Simulation summary

According to DFT-LDA, BaZrN2 (space group P4/nmm) has a magnetic moment per atom of 0.00 μB/atom. According to r²SCAN+rVV10, CuHgInTe3 (space group Cm) has a magnetic moment per atom of 0.00 μB/atom. According to r2SCAN meta-GGA, Ni4Rh3 (space group No. 139) has a magnetic moment per atom of 0.86 μB/atom. At the vdW-DF-cx level, TaSe2 (space group P63/mmc) shows a magnetic moment per atom of 0.00 μB/atom. According to r2SCAN meta-GGA, Sr2Rh3As3 (space group No. 71) has a magnetic moment per atom of 0.00 μB/atom. At the r2SCAN meta-GGA level, ScNiIn (space group Pmma) shows a magnetic moment per atom of 0.00 μB/atom. At the r2SCAN meta-GGA level, NbZn15Sn16As24N8 (space group P1) shows a magnetic moment per atom of 0.00 μB/atom. At the r²SCAN+rVV10 level, BaPt5 (space group No. 191) shows a magnetic moment per atom of 0.00 μB/atom. According to r2SCAN meta-GGA, Co7Ga3 (space group C2/m) has a magnetic moment per atom of 1.08 μB/atom. According to r²SCANh, Ti15WS32 (space group No. 166) has a magnetic moment per atom of 0.04 μB/atom. According to r2SCAN meta-GGA, CuSiAsTe (space group No. 31) has a magnetic moment per atom of 0.00 μB/atom. According to r²SCAN+rVV10, Ag2HgSiSeS3 (space group No. 31) has a magnetic moment per atom of 0.00 μB/atom. According to r2SCAN meta-GGA, Li2CuP (space group No. 194) has a magnetic moment per atom of 0.00 μB/atom. At the r2SCAN meta-GGA level, PtIn8(PF6)7F6 (space group No. 1) (remark: the magnetic order is undecided) shows a magnetic moment per atom of 0.02 μB/atom. According to r²SCAN+rVV10, Rb3ScV2O8 (space group P-3m1) has a magnetic moment per atom of 0.00 μB/atom. At the r²SCAN+rVV10 level, BiHgO3 (space group No. 146) shows a magnetic moment per atom of 0.00 μB/atom. According to r2SCAN meta-GGA, Ni7ZnP2 (space group No. 139) has a magnetic moment per atom of 0.00 μB/atom. According to HSEsol, Ag8In8Te15Se (space group No. 5) has a magnetic moment per atom of 0.00 μB/atom. At the r2SCAN meta-GGA level, Ag24FeP23S24 (space group Cm) shows a magnetic moment per atom of 0.00 μB/atom. According to HSE06 hybrid DFT, scandium hydroxide (space group No. 148) has a magnetic moment per atom of 0.00 μB/atom. According to r²SCANh, Cu16Hg7CdGe8S32 (space group No. 8) has a magnetic moment per atom of 0.00 μB/atom. According to r2SCAN meta-GGA, Cu24Ti3Mo4TcSe32 (space group No. 121) has a magnetic moment per atom of 0.05 μB/atom. According to r2SCAN meta-GGA, Sr3GaGe3 (space group No. 12) has a magnetic moment per atom of 0.00 μB/atom. According to r2SCAN meta-GGA, Ce5CO4 (space group No. 87) (remark: the magnetic order is undecided) has a magnetic moment per atom of 0.00 μB/atom. At the r2SCAN meta-GGA level, Ti2Sn3O10 (space group No. 113) shows a magnetic moment per atom of 0.00 μB/atom. According to r²SCAN+U, CoSn(PO4)2 (space group No. 11) has a magnetic moment per atom of 0.00 μB/atom. According to HSE06 hybrid DFT, SrCuF4 (space group No. 140) (remark: the magnetic order is undecided) has a magnetic moment per atom of 0.00 μB/atom. At the DFT (PBEsol) level, Ta11RuSi24 (space group No. 5) shows a magnetic moment per atom of 0.00 μB/atom. At the HSE06 hybrid DFT level, NaCuTe (space group No. 129) shows a magnetic moment per atom of 0.00 μB/atom. At the r2SCAN meta-GGA level, NpNbO4 (space group No. 15) shows a magnetic moment per atom of 0.00 μB/atom. According to r2SCAN meta-GGA, ZrAuAl (space group Pnma) has a magnetic moment per atom of 0.18 μB/atom. According to DFT (PBEsol), Ta5NbC4 (space group C2/m) has a magnetic moment per atom of 0.00 μB/atom.